Relaxed structures from a DFT study of an O vacancy near the interface of SiO2 on Si0.5Ge0.5(001) strained to Si

They can include metastable forms and reference structures, such as a clean host or a free molecule. Learned potentials proposed many of the starting structures, and made any amorphous part.

A reaction's end (Ge44H8O68Si89), relaxed in r2SCAN:
209
Lattice="10.8886 0 0 0 10.8886 0 0.5626 0.159 30.5215" pbc="T T T"
O 2.871 8.155 0.133
O 8.389 2.661 0.254
Si 4.402 4.147 0.622
Si 1.698 7.081 0.588
Si 3.942 9.317 0.627
Si 1.324 1.24 0.708
Si 9.149 9.101 0.749
Si 7.289 1.536 0.76
Si 9.454 3.781 0.839
Si 7.512 7.346 0.765
Si 2.809 5.392 1.87
Ge 5.631 8.228 1.946
Ge 5.728 2.799 2.043
Si 8.322 5.492 2.002
Ge 0.149 8.229 1.968
Si 2.815 10.871 2.005
Si 8.289 10.819 2.118
Ge 0.118 2.637 2.177
Ge 4.218 6.76 3.31
Ge 4.228 1.385 3.359
Si 1.548 4.081 3.403
Ge 9.726 6.787 3.435
Si 1.502 9.547 3.439
Si 7.03 4.153 3.476
Si 6.892 9.55 3.489
Ge 9.634 1.262 3.559
Si 2.905 2.763 4.798
Ge 5.57 5.43 4.839
Si 2.892 8.171 4.751
Si 8.321 8.191 4.802
Si 8.336 2.761 4.86
Ge 0.188 5.395 4.86
Ge 0.158 10.808 4.936
Ge 5.546 10.897 4.874
Ge 1.566 1.379 6.234
Ge 1.589 6.811 6.227
Ge 6.991 6.821 6.231
Si 4.174 9.507 6.226
Ge 6.981 1.39 6.255
Si 4.215 4.079 6.251
Si 9.681 4.063 6.265
Si 9.629 9.482 6.284
Si 8.321 5.407 7.628
Ge 5.597 8.212 7.644
Si 2.86 10.85 7.637
Ge 0.18 2.743 7.678
Ge 5.61 2.769 7.672
Si 2.892 5.419 7.658
Ge 0.17 8.167 7.654
Si 8.308 10.865 7.658
Ge 4.203 1.351 9.028
Ge 9.672 6.761 9.044
Ge 9.657 1.349 9.081
Si 1.57 4.077 9.073
Si 7.014 4.093 9.075
Ge 4.23 6.807 9.076
Si 1.535 9.525 9.06
Si 6.969 9.546 9.069
Si 8.325 8.167 10.407
Si 2.913 2.738 10.464
Si 8.341 2.762 10.496
Ge 5.632 5.414 10.487
Ge 11.06 5.384 10.473
Si 2.879 8.207 10.47
Ge 11.052 10.843 10.49
Ge 5.57 10.887 10.469
Si 9.626 9.479 11.827
Ge 1.592 1.347 11.878
Ge 6.934 1.412 11.882
Si 4.245 4.072 11.883
Si 9.71 4.066 11.92
Ge 1.565 6.781 11.871
Ge 7.041 6.808 11.884
Si 4.191 9.564 11.886
Ge 10.99 8.127 13.236
Ge 5.607 8.222 13.217
Si 8.249 10.813 13.166
Ge 11.131 2.729 13.305
Si 2.936 5.41 13.278
Si 8.386 5.426 13.314
Ge 5.585 2.8 13.392
Si 2.884 10.877 13.361
Ge 9.639 1.242 14.501
Si 1.481 9.43 14.616
Si 6.949 9.536 14.649
Si 1.669 4.066 14.718
Ge 4.295 6.829 14.657
Ge 4.198 1.397 14.848
Si 7.058 4.15 14.751
Ge 9.694 6.786 14.801
Si 10.946 10.735 15.896
Si 8.409 2.652 15.956
Si 2.836 8.134 16.019
Ge 0.297 5.376 16.136
Ge 5.838 5.684 16.149
Si 8.298 8.273 16.078
Ge 5.651 10.866 16.148
Si 3.11 2.985 16.323
O 1.079 0.929 16.588
Si 10.073 3.623 17.272
Si 7.289 1.196 17.395
Si 3.996 9.633 17.354
Si 9.43 9.798 17.402
Si 4.402 4.506 17.529
Si 1.922 6.512 17.466
Si 0.799 2.025 17.75
Ge 6.937 7.241 17.735
O 2.303 2.66 17.773
O 3.177 5.576 17.994
H 3.072 10.609 17.996
O 8.392 10.976 17.957
O 6.618 2.125 18.574
H 9.581 4.004 18.61
O 10.024 8.952 18.684
O 1.133 7.142 18.753
Si 5.35 8.599 18.887
O 11.203 1.219 19.067
Si 6.051 3.566 19.119
O 7.35 4.565 19.331
O 9.564 6.404 19.429
Si 10.637 7.637 19.432
Si 7.958 6.071 19.598
O 6.001 9.855 19.744
O 4.739 7.583 20.03
H 3.523 5.412 20.242
Si 10.839 1.236 20.638
O 5.453 3.278 20.592
H 3.982 5.031 20.677
O 11.03 8.113 20.929
O 9.24 1.132 20.95
O 4.63 0.828 21.144
O 0.494 2.63 21.225
O 7.714 6.373 21.192
Si 5.61 10.441 21.209
O 0.628 10.782 21.262
Si 4.587 2.376 21.612
O 3.061 2.851 21.609
Si 4.523 7.715 21.637
O 1.506 4.983 21.928
Si 10.878 9.418 21.872
O 6.97 10.917 21.921
O 3.003 7.291 21.998
O 4.846 9.26 22.028
Si 8.548 0.213 22.106
Si 1.614 3.357 22.126
O 9.282 9.657 22.081
O 5.511 6.75 22.471
Si 7.002 6.152 22.636
Si 2.299 6.083 22.818
O 6.968 4.579 23.044
O 5.25 2.552 23.078
O 0.725 9.162 23.277
O 8.796 0.894 23.544
O 1.3 2.905 23.642
O 3.453 5.236 23.578
O 7.716 6.956 23.85
Si 6.204 3.494 23.985
O 1.349 6.709 23.959
H 1.8 3.29 24.369
Si 0.649 8.073 24.462
O 7.21 2.544 24.817
O 10.014 7.731 24.784
Si 8.104 1.202 24.964
O 5.324 4.3 25.082
Si 3.924 5.097 25.109
Si 8.569 7.207 25.203
O 7.19 10.813 25.417
O 2.749 4.209 25.8
O 4.091 6.548 25.789
O 1.35 8.66 25.774
O 9.309 1.476 26.005
O 8.706 5.806 26.022
O 7.935 8.359 26.159
O 5.425 8.844 26.193
Si 6.875 9.56 26.407
H 2.859 10.598 26.389
O 0.777 2.685 26.67
Si 4.554 7.65 26.886
Si 2.156 9.434 26.94
Si 10.165 2.238 27.137
Si 2.056 3.567 27.113
O 9.379 3.617 27.499
Si 8.988 5.195 27.497
O 3.246 8.361 27.527
O 3.156 2.627 27.83
O 5.324 4.168 27.901
O 6.92 10.17 27.916
O 5.435 6.847 27.995
O 1.655 4.779 28.092
O 1.117 9.947 28.074
O 5.417 1.464 28.245
O 10.215 6.041 28.174
O 10.352 1.169 28.349
O 7.631 5.368 28.355
Si 4.606 2.836 28.509
Si 6.042 5.465 28.589
Si 6.179 0.236 28.993
Si 0.603 5.54 29.051
Si 11.03 10.765 29.073
O 9.924 9.745 29.691
O 1.419 6.731 29.782
O 5.11 10.225 29.819
H 7.774 7.275 29.856
O 7.27 0.912 29.97
O 4.457 3.139 30.095
O 10.918 4.478 30.115
H 2.474 2.292 30.233
O 5.753 5.404 30.191
O 0.95 0.353 30.385

A reaction's end (Ge44H8O68Si89), relaxed in r2SCAN:
209
Lattice="10.8886 0 0 0 10.8886 0 0.5626 0.159 30.5215" pbc="T T T"
O 2.863 8.144 0.146
O 8.38 2.652 0.255
Si 4.381 4.138 0.634
Si 1.694 7.067 0.6
Si 3.927 9.31 0.64
Si 1.309 1.222 0.712
Si 9.131 9.09 0.736
Si 7.277 1.535 0.769
Si 9.452 3.764 0.841
Si 7.494 7.335 0.755
Si 2.794 5.38 1.884
Ge 5.616 8.212 1.945
Ge 5.706 2.784 2.047
Si 8.306 5.478 1.988
Ge 0.128 8.214 1.961
Si 2.796 10.857 2.015
Si 8.271 10.803 2.115
Ge 0.101 2.614 2.184
Ge 4.203 6.747 3.314
Ge 4.209 1.368 3.362
Si 1.526 4.063 3.404
Ge 9.703 6.771 3.426
Si 1.476 9.529 3.436
Si 7.011 4.141 3.469
Si 6.874 9.534 3.486
Ge 9.613 1.241 3.561
Si 2.866 8.153 4.746
Si 2.879 2.741 4.795
Ge 5.55 5.41 4.837
Si 8.298 8.167 4.796
Si 8.309 2.741 4.853
Ge 0.158 5.375 4.853
Ge 0.133 10.783 4.936
Ge 5.522 10.875 4.872
Ge 1.54 1.356 6.229
Ge 6.953 1.371 6.25
Si 4.184 4.058 6.242
Ge 1.558 6.793 6.216
Ge 6.968 6.798 6.228
Si 4.146 9.486 6.221
Si 9.652 4.042 6.257
Si 9.602 9.457 6.277
Si 2.854 5.396 7.642
Si 8.29 5.377 7.625
Ge 11.027 8.141 7.649
Ge 5.566 8.186 7.635
Si 2.829 10.825 7.632
Si 8.277 10.837 7.644
Ge 0.146 2.715 7.664
Ge 5.57 2.743 7.663
Ge 4.172 1.322 9.025
Ge 9.64 6.734 9.038
Ge 9.623 1.318 9.064
Si 1.531 4.055 9.053
Si 6.969 4.065 9.064
Ge 4.192 6.779 9.057
Si 1.501 9.5 9.053
Si 6.94 9.517 9.054
Si 2.874 2.72 10.441
Si 8.288 8.137 10.398
Si 8.282 2.711 10.47
Ge 11.016 5.345 10.465
Ge 5.59 5.394 10.475
Si 2.846 8.176 10.454
Ge 5.544 10.849 10.458
Ge 11.012 10.816 10.48
Ge 1.549 1.339 11.85
Ge 1.536 6.743 11.844
Si 9.584 9.45 11.818
Ge 6.904 1.355 11.892
Si 4.212 4.038 11.865
Si 9.624 4.026 11.88
Ge 6.987 6.792 11.876
Si 4.17 9.522 11.868
Ge 10.951 8.083 13.197
Ge 5.58 8.206 13.246
Si 8.204 10.748 13.199
Ge 11.03 2.691 13.255
Si 2.913 5.383 13.255
Si 8.295 5.367 13.287
Si 2.868 10.868 13.3
Ge 5.542 2.754 13.375
Ge 9.59 1.199 14.514
Si 1.471 9.424 14.511
Si 1.552 4.055 14.614
Ge 9.609 6.74 14.717
Ge 4.285 6.779 14.669
Si 6.906 9.501 14.736
Ge 4.167 1.35 14.831
Si 6.977 4.099 14.768
Si 10.936 10.648 15.836
Si 2.821 8.172 15.925
Si 8.349 2.615 15.969
Ge 11.103 5.386 16.046
Si 8.25 8.125 16.11
Si 2.957 2.951 16.154
Ge 5.776 5.59 16.242
Ge 5.622 10.889 16.248
O 1.053 0.794 16.609
Si 10.075 3.593 17.181
Si 1.771 6.639 17.322
Si 9.469 9.642 17.339
Si 4.056 4.538 17.389
Si 4.029 9.513 17.385
Si 7.393 1.115 17.499
Si 0.76 1.958 17.697
O 2.245 2.618 17.657
O 2.952 5.662 17.855
Ge 7.037 7.002 17.863
O 8.468 10.833 17.854
H 6.44 4.038 18.123
H 3.124 10.413 18.157
H 9.656 4.024 18.523
H 4.375 3.842 18.642
O 1.161 7.308 18.667
O 10.008 8.959 18.729
Si 5.441 8.463 18.894
O 7.17 1.86 18.953
O 11.185 1.213 19.054
Si 6.841 3.398 19.372
Si 10.747 7.739 19.494
O 9.769 6.452 19.641
O 6.044 9.802 19.674
Si 8.222 5.997 19.836
O 8.034 4.372 19.921
O 4.822 7.51 20.085
O 5.722 3.351 20.531
Si 10.934 1.319 20.642
O 11.241 8.258 20.94
O 4.778 0.915 21.021
O 9.352 1.246 21.027
O 0.666 2.725 21.102
Si 5.694 10.476 21.113
O 7.789 6.53 21.318
O 0.753 10.909 21.324
O 3.262 3.024 21.386
Si 4.761 2.468 21.489
Si 4.592 7.773 21.671
O 1.638 5.058 21.85
O 7.071 10.919 21.814
Si 11.012 9.531 21.906
Si 1.812 3.434 21.985
O 3.072 7.366 22.026
O 4.894 9.343 21.968
Si 8.627 0.256 22.098
O 9.404 9.724 22.055
O 5.562 6.853 22.576
Si 7.051 6.253 22.738
Si 2.353 6.149 22.807
O 5.33 2.621 23
O 7.017 4.671 23.115
O 0.791 9.251 23.34
O 1.572 2.888 23.483
O 8.786 0.886 23.568
O 3.486 5.301 23.595
O 1.341 6.747 23.908
Si 6.235 3.538 23.983
O 7.755 7.05 23.953
H 2.008 3.293 24.241
Si 0.703 8.116 24.481
O 7.217 2.564 24.817
O 10.074 7.797 24.856
Si 8.09 1.211 24.978
O 5.319 4.292 25.087
Si 3.934 5.112 25.125
Si 8.632 7.272 25.288
O 7.17 10.83 25.438
O 2.745 4.211 25.776
O 4.094 6.542 25.847
O 1.46 8.641 25.788
O 9.291 1.477 26.027
O 8.749 5.85 26.073
O 5.466 8.817 26.194
O 8.003 8.418 26.251
Si 6.888 9.578 26.439
H 2.89 10.626 26.445
O 0.772 2.672 26.63
Si 4.586 7.653 26.92
Si 2.203 9.444 26.974
Si 10.171 2.236 27.139
Si 2.04 3.566 27.082
O 9.407 3.625 27.511
Si 8.998 5.198 27.535
O 3.302 8.392 27.58
O 3.134 2.636 27.818
O 5.3 4.178 27.912
O 6.895 10.19 27.942
O 5.468 6.853 28.028
O 1.619 4.777 28.055
O 1.121 9.93 28.081
O 10.197 6.049 28.247
O 5.387 1.474 28.258
O 10.375 1.17 28.351
O 7.628 5.329 28.374
Si 4.576 2.847 28.512
Si 6.043 5.455 28.612
Si 6.148 0.252 29.012
Si 0.608 5.521 29.068
Si 11.03 10.753 29.074
O 9.91 9.739 29.68
O 1.444 6.702 29.787
H 7.747 7.271 29.847
O 5.083 10.237 29.838
O 7.245 0.925 29.98
O 4.415 3.15 30.097
O 10.95 4.443 30.131
H 2.452 2.269 30.23
O 5.751 5.389 30.212
O 0.94 0.325 30.397

A reaction's end (Ge44H8O68Si89), relaxed in HSE06:
209
Lattice="10.8886 0 0 0 10.8886 0 0.5626 0.159 30.5215" pbc="T T T"
O 2.878 8.147 0.151
O 8.384 2.662 0.275
Si 4.409 4.156 0.627
Si 1.706 7.074 0.6
Si 3.945 9.309 0.643
Si 1.331 1.222 0.714
Si 7.289 1.534 0.771
Si 7.524 7.343 0.786
Si 9.158 9.103 0.758
Si 9.451 3.777 0.856
Si 2.82 5.395 1.882
Ge 5.723 2.794 2.05
Si 8.324 5.488 2.022
Ge 0.153 8.223 1.977
Ge 5.637 8.222 1.957
Si 2.809 10.854 2.02
Si 8.289 10.816 2.125
Ge 0.126 2.627 2.179
Ge 4.222 6.759 3.323
Ge 4.223 1.379 3.364
Si 1.555 4.077 3.404
Ge 9.728 6.785 3.446
Si 7.028 4.149 3.485
Si 1.502 9.536 3.454
Si 6.896 9.547 3.495
Ge 9.636 1.26 3.564
Si 2.905 2.76 4.802
Ge 5.57 5.426 4.847
Si 2.894 8.166 4.761
Si 8.322 8.189 4.806
Si 8.336 2.758 4.862
Ge 0.193 5.388 4.862
Ge 0.156 10.803 4.942
Ge 5.545 10.894 4.877
Ge 1.566 1.376 6.237
Ge 1.591 6.804 6.232
Ge 6.992 6.818 6.235
Si 4.173 9.505 6.229
Ge 6.982 1.386 6.257
Si 4.212 4.075 6.255
Si 9.681 4.06 6.265
Si 9.625 9.479 6.289
Si 8.322 5.402 7.627
Ge 5.596 8.21 7.645
Si 2.859 10.846 7.637
Ge 0.177 2.74 7.677
Ge 5.609 2.765 7.671
Si 2.891 5.412 7.662
Ge 0.169 8.162 7.652
Si 8.306 10.861 7.66
Ge 4.202 1.348 9.027
Ge 9.67 6.757 9.042
Ge 9.653 1.346 9.08
Si 1.569 4.073 9.072
Si 7.015 4.09 9.071
Ge 4.227 6.804 9.076
Si 1.534 9.521 9.056
Si 6.968 9.543 9.069
Si 8.322 8.164 10.402
Si 2.91 2.734 10.46
Si 8.337 2.76 10.493
Ge 5.632 5.41 10.481
Ge 11.059 5.382 10.47
Si 2.874 8.205 10.467
Ge 11.05 10.838 10.483
Ge 5.569 10.884 10.467
Si 9.622 9.475 11.819
Ge 1.59 1.342 11.87
Ge 6.931 1.411 11.882
Si 4.242 4.068 11.874
Si 9.704 4.065 11.913
Ge 1.562 6.779 11.869
Ge 7.037 6.805 11.878
Si 4.184 9.563 11.878
Ge 10.984 8.127 13.231
Ge 5.598 8.218 13.205
Si 8.247 10.807 13.157
Ge 11.127 2.727 13.292
Si 2.937 5.405 13.268
Si 8.381 5.422 13.304
Ge 5.577 2.798 13.387
Si 2.879 10.873 13.354
Ge 9.638 1.24 14.49
Ge 4.289 6.826 14.649
Si 1.478 9.43 14.611
Si 6.941 9.532 14.634
Si 1.666 4.061 14.7
Si 7.051 4.15 14.74
Ge 4.189 1.392 14.84
Ge 9.683 6.785 14.79
Si 8.402 2.65 15.935
Si 10.94 10.732 15.888
Si 2.83 8.131 16.009
Ge 11.182 5.373 16.109
Ge 5.834 5.684 16.14
Si 8.278 8.266 16.065
Ge 5.644 10.859 16.137
Si 3.096 2.982 16.308
O 1.066 0.91 16.605
Si 10.068 3.623 17.242
Si 3.992 9.623 17.347
Si 7.284 1.196 17.375
Si 1.912 6.507 17.448
Si 9.413 9.792 17.376
Si 4.389 4.502 17.511
Si 0.789 2.029 17.741
Ge 6.927 7.237 17.734
O 2.291 2.66 17.753
O 8.386 10.976 17.929
O 3.167 5.572 17.968
H 3.069 10.602 17.982
O 6.61 2.132 18.542
H 9.569 4.021 18.572
O 10.01 8.937 18.646
O 1.115 7.134 18.728
Si 5.341 8.598 18.889
O 11.189 1.259 19.074
Si 6.04 3.564 19.1
O 7.335 4.564 19.318
O 9.555 6.404 19.424
Si 10.626 7.636 19.409
Si 7.953 6.062 19.596
O 5.98 9.861 19.738
O 4.742 7.588 20.04
H 3.511 5.424 20.208
Si 10.839 1.258 20.645
O 5.436 3.269 20.566
H 3.952 5.015 20.637
O 11.024 8.133 20.895
O 9.245 1.159 20.97
O 4.625 0.828 21.15
O 0.504 2.64 21.242
O 7.718 6.352 21.191
Si 5.607 10.444 21.206
O 0.625 10.794 21.245
Si 4.59 2.376 21.607
O 3.067 2.856 21.629
Si 4.537 7.72 21.646
Si 10.874 9.43 21.845
O 6.974 10.922 21.897
O 1.517 4.987 21.951
O 3.023 7.289 22.009
O 4.853 9.266 22.032
Si 8.546 0.222 22.103
Si 1.623 3.362 22.144
O 9.282 9.67 22.059
O 5.537 6.77 22.48
Si 7.02 6.158 22.643
Si 2.307 6.094 22.832
O 5.271 2.557 23.061
O 6.968 4.593 23.07
O 0.716 9.167 23.248
O 8.778 0.877 23.552
O 3.455 5.251 23.598
O 1.31 2.906 23.654
O 7.756 6.96 23.843
Si 6.205 3.493 23.988
O 1.353 6.732 23.958
H 1.797 3.299 24.383
Si 0.658 8.101 24.451
O 7.209 2.544 24.817
O 10.033 7.761 24.809
Si 8.098 1.203 24.971
O 5.308 4.275 25.087
Si 3.924 5.092 25.124
Si 8.588 7.224 25.206
O 7.183 10.823 25.44
O 1.381 8.714 25.736
O 2.739 4.218 25.813
O 4.11 6.536 25.806
O 9.309 1.484 26.001
O 8.728 5.828 26.029
O 7.933 8.371 26.151
O 5.427 8.838 26.211
Si 6.871 9.565 26.419
H 2.885 10.622 26.43
O 0.781 2.68 26.681
Si 4.556 7.646 26.898
Si 2.165 9.45 26.937
Si 10.165 2.239 27.135
Si 2.055 3.566 27.124
O 9.386 3.623 27.491
Si 8.998 5.201 27.497
O 3.238 8.357 27.517
O 3.164 2.636 27.833
O 5.341 4.163 27.913
O 6.909 10.171 27.928
O 5.427 6.842 28.012
O 1.646 4.765 28.11
O 1.106 9.941 28.061
O 10.221 6.037 28.188
O 10.347 1.162 28.339
O 5.41 1.465 28.275
O 7.636 5.378 28.344
Si 4.609 2.843 28.52
Si 6.051 5.464 28.595
Si 6.176 0.236 29.011
Si 0.603 5.533 29.067
Si 11.03 10.762 29.066
O 9.934 9.746 29.703
O 1.43 6.713 29.8
O 5.115 10.226 29.844
H 7.792 7.259 29.879
O 7.269 0.91 29.984
O 4.443 3.164 30.099
O 10.908 4.485 30.135
O 5.773 5.399 30.197
H 2.52 2.268 30.261
O 0.962 0.358 30.364

A reaction's end (Ge44H8O68Si89), relaxed in HSE06:
209
Lattice="10.8886 0 0 0 10.8886 0 0.5626 0.159 30.5215" pbc="T T T"
O 2.871 8.14 0.163
O 8.377 2.656 0.277
Si 4.392 4.147 0.636
Si 1.704 7.064 0.612
Si 1.318 1.209 0.718
Si 9.142 9.094 0.748
Si 3.933 9.305 0.653
Si 7.278 1.535 0.781
Si 7.507 7.334 0.777
Si 9.45 3.765 0.859
Si 2.808 5.385 1.894
Si 8.309 5.477 2.009
Ge 0.134 8.211 1.97
Ge 5.625 8.21 1.957
Si 2.792 10.843 2.028
Ge 5.703 2.782 2.054
Si 8.274 10.803 2.123
Ge 0.112 2.61 2.186
Ge 4.21 6.749 3.326
Ge 4.205 1.365 3.367
Si 1.537 4.063 3.405
Ge 9.708 6.772 3.437
Si 7.011 4.139 3.478
Si 1.48 9.521 3.45
Si 6.88 9.534 3.494
Ge 9.618 1.242 3.566
Si 2.881 2.741 4.798
Ge 5.551 5.408 4.846
Si 2.87 8.15 4.756
Si 8.301 8.169 4.801
Si 8.311 2.741 4.855
Ge 0.166 5.371 4.855
Ge 0.134 10.781 4.941
Ge 5.523 10.875 4.875
Ge 1.543 1.355 6.232
Si 4.183 4.056 6.246
Ge 1.562 6.789 6.221
Ge 6.971 6.798 6.232
Si 4.147 9.486 6.225
Ge 6.955 1.369 6.252
Si 9.653 4.041 6.257
Si 9.601 9.456 6.282
Si 2.856 5.392 7.647
Si 8.294 5.375 7.625
Ge 11.028 8.139 7.647
Ge 5.567 8.185 7.636
Si 2.831 10.823 7.633
Si 8.277 10.835 7.646
Ge 0.145 2.714 7.664
Ge 5.571 2.742 7.662
Ge 4.173 1.321 9.025
Ge 9.641 6.733 9.037
Si 1.501 9.498 9.05
Ge 9.621 1.318 9.064
Si 1.531 4.053 9.053
Si 6.971 4.064 9.06
Ge 4.191 6.779 9.058
Si 6.941 9.517 9.054
Si 2.873 2.72 10.437
Si 8.287 8.136 10.394
Si 8.278 2.71 10.466
Ge 11.016 5.345 10.462
Ge 5.591 5.392 10.47
Si 2.842 8.176 10.45
Ge 5.545 10.848 10.457
Ge 11.011 10.813 10.474
Ge 1.549 1.336 11.843
Ge 1.534 6.744 11.844
Si 9.582 9.449 11.812
Ge 6.904 1.355 11.892
Si 4.21 4.037 11.857
Si 9.618 4.027 11.871
Ge 6.986 6.792 11.871
Si 4.164 9.522 11.861
Ge 11.024 2.69 13.238
Si 2.913 5.381 13.247
Ge 10.946 8.085 13.195
Ge 5.572 8.203 13.236
Si 8.204 10.743 13.193
Si 8.29 5.365 13.279
Si 2.866 10.864 13.292
Ge 5.536 2.753 13.368
Ge 9.591 1.2 14.504
Si 1.47 9.426 14.508
Si 1.545 4.053 14.593
Ge 9.599 6.74 14.71
Ge 4.28 6.776 14.665
Si 6.899 9.498 14.723
Ge 4.161 1.346 14.821
Si 6.971 4.101 14.757
Si 10.929 10.646 15.829
Si 8.342 2.616 15.947
Si 2.817 8.169 15.919
Ge 11.099 5.381 16.023
Si 2.94 2.948 16.133
Si 8.226 8.117 16.1
Ge 5.769 5.587 16.237
Ge 5.617 10.884 16.233
O 1.033 0.77 16.637
Si 10.066 3.591 17.156
Si 1.765 6.631 17.308
Si 9.45 9.635 17.313
Si 4.042 4.528 17.371
Si 4.025 9.513 17.376
Si 7.388 1.116 17.473
O 2.231 2.619 17.631
Si 0.749 1.962 17.691
O 2.946 5.657 17.838
O 8.462 10.836 17.823
Ge 7.02 6.999 17.863
H 6.411 4.051 18.111
H 3.121 10.418 18.139
H 9.642 4.035 18.491
H 4.361 3.823 18.62
O 1.142 7.295 18.647
O 9.996 8.946 18.691
O 7.16 1.868 18.918
Si 5.425 8.466 18.895
O 11.175 1.261 19.067
Si 6.824 3.397 19.35
Si 10.733 7.737 19.471
O 9.754 6.455 19.631
O 6.025 9.801 19.673
Si 8.213 5.99 19.831
O 8.019 4.367 19.897
O 4.808 7.516 20.085
O 5.708 3.333 20.509
Si 10.929 1.335 20.654
O 11.23 8.273 20.907
O 4.772 0.906 21.032
O 9.351 1.257 21.043
O 0.662 2.728 21.14
Si 5.69 10.471 21.115
O 7.793 6.506 21.32
O 0.748 10.914 21.308
O 3.26 3.017 21.395
Si 4.758 2.462 21.485
Si 4.594 7.771 21.672
O 7.072 10.912 21.8
O 1.644 5.052 21.878
Si 11.008 9.536 21.883
Si 1.819 3.43 22.009
O 3.078 7.361 22.033
O 4.898 9.339 21.974
O 9.404 9.729 22.042
Si 8.624 0.254 22.097
O 5.573 6.855 22.566
Si 7.056 6.249 22.741
Si 2.357 6.153 22.822
O 5.339 2.622 22.988
O 7.009 4.674 23.132
O 0.79 9.249 23.311
O 1.596 2.879 23.505
O 8.77 0.867 23.573
O 3.489 5.315 23.613
O 1.342 6.761 23.912
Si 6.229 3.531 23.983
O 7.762 7.046 23.953
H 2.011 3.297 24.263
Si 0.702 8.133 24.468
O 7.212 2.558 24.811
O 10.074 7.818 24.845
Si 8.088 1.211 24.982
O 5.303 4.266 25.089
Si 3.935 5.109 25.138
Si 8.64 7.283 25.284
O 7.171 10.839 25.463
O 2.736 4.227 25.791
O 1.456 8.676 25.766
O 4.121 6.534 25.856
O 9.297 1.494 26.014
O 8.776 5.868 26.073
O 8.005 8.426 26.243
O 5.472 8.817 26.218
Si 6.891 9.582 26.454
H 2.899 10.636 26.457
O 0.779 2.673 26.647
Si 4.587 7.65 26.931
Si 2.2 9.452 26.966
Si 10.172 2.241 27.136
Si 2.044 3.569 27.095
O 9.41 3.631 27.503
Si 9.011 5.206 27.531
O 3.289 8.384 27.562
O 3.151 2.646 27.817
O 5.328 4.173 27.921
O 5.455 6.849 28.047
O 6.893 10.191 27.956
O 1.622 4.764 28.082
O 1.115 9.93 28.071
O 10.365 1.161 28.336
O 5.387 1.475 28.285
O 10.211 6.045 28.25
O 7.637 5.351 28.359
Si 4.587 2.854 28.521
Si 6.055 5.457 28.616
Si 6.151 0.252 29.03
Si 0.611 5.517 29.083
Si 11.03 10.754 29.067
O 9.923 9.741 29.693
O 1.453 6.689 29.805
H 7.768 7.258 29.871
O 5.092 10.239 29.86
O 7.247 0.925 29.995
O 4.408 3.175 30.098
O 10.938 4.455 30.15
O 5.777 5.384 30.217
H 2.504 2.249 30.259
O 0.949 0.34 30.376
